When GeSi₅N₈ [Pm] (under uniaxial strain of +1.6% in the [100] direction) is calculated with CHGNet 0.3.0 (machine-learned potential), the cell volume per atom is 11.1 A^3/atom.